Within r²SCAN, an Ir-on-Cd substitution (Ir<sub>Cd</sub>) in stannite Cu<sub>2</sub>CdSnTe<sub>4</sub> (on 1 of 4 sublattice sites) is found to have a ΔE<sub>sub</sub> of 2.18 eV.
A (001)-oriented surface of cubic intermetallic BaAuGa (space group P2<sub>1</sub>3) (13.8 Å thick film) was studied in r²SCAN, where its vacuum work function equals 2.75 eV.